a-Ti60Al15N25, amorphized by a melt-quench cycle
functional: r2SCAN on PBEsol geometries
remark: a learned potential made the glass
DOS at the Fermi level: 0.66 states/(eV atom)

OH-terminated α-cristobalite SiO2(101) with 4.9 single Si-OH groups per nm², band of the bend of CH bonded to two C and Ru (the 2nd highest in wavenumber of 5 such; one mode per cell) at the reacting site before the step O-Ru(C5H5)* + HCOOH → O-Ru(O2CH)* + CpH (earlier: RuCp2 binds at O-H and loses Cp as CpH), supercell cross-section 1.6 nm²
functional: r2SCAN+rVV10
remark: such values missed their lab check in r2SCAN+rVV10
harmonic normal-mode frequency: 1257 cm^-1
harmonic freq. (deuterated, H → D): 986 cm^-1

Si(100)-(2×1):H with H–Si–Si–H dimers, surface Si atom (bonded to H and 2 Si; level with the adsorbate-free surface's top heavy atom) beside adsorbed atomic Cl, surface coverage 0.85 nm⁻²
functional: HSE06 ΔSCF on r2SCAN+rVV10 geometries
remark: its lab check passed, but had no case like this; a bond of the surface opens
Si 2p3/2 core ionization energy (relative to the vacuum level of the surface with no adsorbate, calibrated using one experimental peak): 104.09 eV
XPS chemical shift of Si 2p3/2 from the substrate component: 0.18 eV

CH3CH* → CH2CH* + H* over the clean Al-terminated D023-ZrAl3(110) surface
functional: RPBE//rev-vdW-DF2
remark: not checked against measurements
ΔE_rxn (species adsorbed separately): 0.55 eV

single Al adatom on monolayer h-BN under 1.5% of biaxial tension
functional: r2SCAN+rVV10
remark: this method missed its lab check on barriers
ΔE_hop, easy direction: 0.042 eV

one O2 molecule on free-standing graphene with an N_4V_2 defect (a divacancy whose 4 rim atoms are N), at the transition state for permeation
functional: r2SCAN+rVV10
remark: the gas bonds to the opening on its way, and may stay there; the molecule splits and forms again on the way; the molecule can also react with the sheet
center-of-mass distance from the midplane of the sheet: 0.01 Å
lateral offset d_∥ of the centre of mass relative to the defect centre: 1.15 Å
tilt angle of the molecule with respect to the normal of the sheet: 0 deg
Bader charge of the molecule: -0.90 e
minimum O(molecule)–N(membrane) separation: 1.37 Å
oxygen-oxygen bond length in the molecule: 2.357 Å

surface-fluorinated β-Ga2O3(010), 11.6 F nm⁻², ligand transfer F* + TiCl4 → Cl* + TiFCl3, which hands Cl to a top Ga atom (originally bonded to 3 F and 2 O), 1.37 nm^2 surface supercell
functional: RPBE//r2SCAN+rVV10
remark: not checked against measurements; the surface is metastable, as it has a lower form
energy of the most stable bound configuration located relative to reactants at infinite separation: -0.11 eV
reaction energy from the most strongly bound state found to the separated products: -0.35 eV

SiH3N(CH3)2* → SiH2N(CH3)2* + H* on NiSi2(111), Si-terminated, 5.2 CH2CHCH2 nm⁻² precoverage, cell cross-section 1.15 nm^2
functional: r2SCAN+rVV10//rev-vdW-DF2
remark: the same calculation in rev-vdW-DF2 missed its lab check on clean surfaces' barriers; the surface itself rearranges; the layer has a lower arrangement that the search missed; the search may have missed a lower arrangement of the layer; the barrier may be too low, as DFT didn't follow the whole path
activation barrier relative to the adsorbed reactant: 2.09 eV

initially bare Ir(100), after adsorbing 6.8 O per nm², 1.18 nm² cell
functional: r2SCAN+rVV10
back-bond scission count per cell: 0

inward diffusion of F at the Si-terminated C49-TiSi2(021) surface, axes a < c < b, 1.2 F atoms/nm², from its most stable site on the surface to that up to 2.37 Å deep
functional: BEEF-vdW on rescaled rev-vdW-DF2 geometries
remark: not checked against measurements; the real surface would probably be partly covered by its own adatoms
overall electronic energy barrier (w/o ZPVE): 3.41 eV

4H-SiC, oxygen-titanium pair (O(C)–Ti(Si)), 4H polytype, charge -1, spin 1/2, on the hexagonal site of C and the quasi-cubic site of Si, about Cs symmetry, nucleus: Si with 4 C at 1.84 to 1.89 Å, 3.32 Å from the atom with the most spin, mean of 2 alike
functional: PBEsol on HSE06 geometries
N↑ − N↓ in the atom's Voronoi cell: 0.009 electrons

amorphous indium gallium zinc oxide with an atomic ratio of In:Ga:Zn = 1:1:2, O atom (bonded to 1 In, 1 Ga and 1 Zn; 2.72 Å from the defect) at an O vacancy holding one H (charge -1; as H on metal; the missing O was bonded to 1 Ga and 2 Zn; nearest metals Zn at 1.6 Å, Ga at 1.7 Å, Zn at 2.1 Å, Zn at 3.2 Å and Ga at 3.3 Å)
functional: DFT-r2SCAN
remark: such values missed their lab check; a learned potential made the glass; it may ionize in a larger cell; metals trap two of the electrons, and in HSE06 such forms are almost never as stable as charge +1
¹⁷O quadrupole coupling constant (C_Q): 5.79 MHz
electric field gradient asymmetry parameter: 0.74

Ge, phosphorus-silicon pair (P(Ge)–Si(Ge)), at the measured lattice, charge +1, C3v symmetry, local vibrational mode: the highest of 3, shared by the defect's Si and P
functional: DFT-PBEsol
harmonic frequency calculated in the 64-atom host supercell with one k-point: 382 cm^-1

non-crystalline SiO2 with 1 mol of OH per 6 mol of Si (simulation cell Si36O75H6), one NO molecule, lowest-energy solute site in one amorphous cell, centred 3.09 Å from the nearest atom of the solute-free host, minimum solute–host separation r(N–H) = 2.79 Å
functional: PBE0-D3(BJ) on r2SCAN+rVV10 geometries
remark: not checked against measurements; the glass is a bond-switching model; the search can miss sites where the gas takes an electron or reacts
incorporation energy relative to the isolated gas species (negative if bound): -0.26 eV

cubic Y2O3 in Ia-3, La migration by the vacancy mechanism, path: the lowest for long-range travel, on Y's site, paired with a vacancy of Y, charge -3
functional: DFT-r2SCAN
remark: a rival form or path lies close; not checked against measurements
lowest principal component of the activation elastic dipole tensor, transition state minus the orientation average of the ground state (positive if the crystal expands): -12.0 eV
intermediate principal value of the saddle-point elastic dipole tensor relative to the orientation-averaged ground state (positive = expansive): -1.5 eV
highest principal value of the activation elastic dipole tensor (saddle point minus orientation-averaged ground state, positive for expansion): 11.4 eV

a-Si3N4 surface at coverages of 4.3 nm⁻² for NH2 and 4.3 nm⁻² for NH, etch step (*N)3Si(NH2) + HF(g) → (*N)3SiF + NH3(g) (HF replacing NH2, with a neighbouring group of the surface as the proton's relay), Si site with initial Si-N bond lengths of 1.72, 1.75, 1.77 and 1.77 Å, cleavage of the 1.72 Å bond, 1.16 nm² surface cell
functional: transition-state theory on rev-vdW-DF2//r2SCAN+rVV10
remark: r2SCAN+rVV10 missed its lab check on barriers; its edge-sharing tetrahedra may be unusually reactive; one patch of a glass that a learned potential made; one site of one small amorphous model; the surface is metastable, as it has a lower form
log10 of the elementary-step rate per free surface site in s⁻¹ from the gas at p = 1 Torr and T = 250 °C: -1.5
log10 of the elementary-step rate per free surface site in s⁻¹ from the gas at p = 1 Torr and T = 600 °C: -0.3
log10 k (k in s⁻¹, reaction from the adsorbed state, 25 °C): -9.3
log10 k (k in s⁻¹, reaction from the adsorbed state, 250 °C): -0.2
log10 k (k in s⁻¹, reaction from the adsorbed state, 600 °C): 4.7